DFT results

- Zn-substituted m-phase Hf₀.₅Zr₀.₅O₂ (P21/c) with a Zn cation fraction of 3.12% and a compensating O-vacancy fraction of 1.56%, stress-free, Zr₁₆Hf₁₅ZnO₆₃ SQS supercell, one configuration: HSE06 hybrid DFT (remark: not checked against measurements) calculated Eg (counting any defect levels) 5.43 eV
- ZrO₂:La (Pca2₁, 6.25% cation-site substitution, 1.56% of O sites vacant for charge balance), (001)-oriented film at -3% biaxial strain, single Zr₃₀La₂O₆₃ special quasirandom structure: DFT-LDA (remark: not checked against measurements) calculated Eg (counting any defect levels) 3.56 eV
- polar orthorhombic (Pca21) ZrO2 with Ti on 3.12% of the cation sites, stress-free, one quasi-random Zr31TiO64 cell: HSE06 on r²SCAN+rVV10 geometries (remark: not checked against measurements) calculated Eg (counting any defect levels) 4.70 eV
- t-phase (P42/nmc) Hf₀.₅Zr₀.₅O₂ with Al and Sc dopants on 3.12% and 3.12% of the cation sites and compensating vacancies on 1.56% of the O sublattice, stress-free, Hf₁₅Zr₁₅AlScO₆₃ SQS supercell, one configuration: r²SCAN+rVV10 (remark: not checked against measurements; the tetragonal cell is distorted, and is tetragonal only on average) calculated Eg (counting any defect levels) 4.56 eV